With r2SCAN+U, we obtain for the (001) TlFeMo2O8 surface (space group Pnma, orthorhombic) a specific surface energy of 0.28 J/m².

With r2SCAN, we obtain for the (100) double perovskite Ba2ScNbO6 surface a specific surface energy of 1.18 J/m².

Calculations on the (11-3) La2NiTiO6 surface (space group P21/c, monoclinic) with r2SCAN+U (remark: perhaps lowered by a distortion) yield a specific surface energy of 1.21 J/m².

With r2SCAN, we obtain for the (12-32) surface of La3AlO6 (space group R-3) (remark: perhaps lowered by a distortion) a specific surface energy of 0.78 J/m².

Calculations on the (011) KTbZnTe3 surface (space group Cmcm, orthorhombic) with r2SCAN+rVV10 yield a specific surface energy of 0.43 J/m².

With r2SCAN, we obtain for the (010) ordered FeGa0.25Al0.75 surface (space group Pmmm, orthorhombic) a specific surface energy of 1.81 J/m².

Calculations on the (010) PtSnO4 surface (space group Cmmm, orthorhombic) with r2SCAN yield a specific surface energy of 1.29 J/m².

Calculations on the (40-1) surface of SrMg2Ga2N4 (space group Cm) with r2SCAN yield a specific surface energy of 1.20 J/m².

With r2SCAN, we obtain for the (31-3) ordered In0.75Al0.25N surface (space group Cm, monoclinic) a specific surface energy of 1.57 J/m².

With PBEsol, we obtain for the (111) WRh surface (space group Pmma, orthorhombic) a specific surface energy of 3.14 J/m².

Calculations on the (20-21) ordered Ge0.25Si0.75O2 surface (space group P3221, trigonal) with r2SCAN yield a specific surface energy of 1.60 J/m².

With r2SCAN+rVV10, we obtain for the (201) Be2Sn2AsP3 surface (space group C2, monoclinic) a specific surface energy of 1.17 J/m².

Calculations on the (101) surface of TlLaF4 (space group P4/mmm) with r2SCAN yield a specific surface energy of 0.33 J/m².

With r2SCAN+rVV10, we obtain for the (010) K3SiTe3 surface (space group C2/m, monoclinic) a specific surface energy of 0.30 J/m².

With r2SCAN, we obtain for the (001) surface of AgCuIn10S16 (space group P-4m2) a specific surface energy of 0.35 J/m².

Calculations on the (203) Th3OsPt2 surface (space group Pnma, orthorhombic) with r2SCAN yield a specific surface energy of 1.03 J/m².